Computed values

With SCAN, we obtain for triclinic Sc3InGa4N8 [P1] (remark: doubtful: it includes the strain energy of another functional's geometry) a ΔE_mix vs. Cm InGaN2 and Cm ScGaN2 of 8.460 meV per atom.